Simulation summary

| Formula | Symmetry | Theory | Result |
|---|---|---|---|
| Sc3MgC | Pmmm | r2SCAN meta-GGA | net spin moment 0.00 μB per atom |
| Au7Al5 | C2/m | r2SCAN meta-GGA | spectral width of the hyperbolic regime 0.00 eV; absorptive part ε2 of the interband dielectric function averaged from 800 to 2500 nm 53 |
| tetragonal La2Pt3AgSn4 | #115 | r2SCAN meta-GGA | La 5d PDOS per atom integrated over occupied states 2.1; band center ε_5d − EF of occupied La states -2.30 eV; La 4f PDOS per atom integrated over occupied states 0.2; band center ε_4f − EF of occupied La states -1.70 eV; Pt 5d PDOS per atom integrated over occupied states 9.0; band center ε_5d − EF of occupied Pt states -3.56 eV |
| tetragonal Li2SrSnO4 | #121 | r2SCAN meta-GGA | average volume of lithium atoms by Bader partitioning 3.3 Å³; average volume of strontium atoms by Bader partitioning 16.4 Å³; average volume of tin atoms by Bader partitioning 12.5 Å³; average volume of oxygen atoms by Bader partitioning 16.5 Å³ |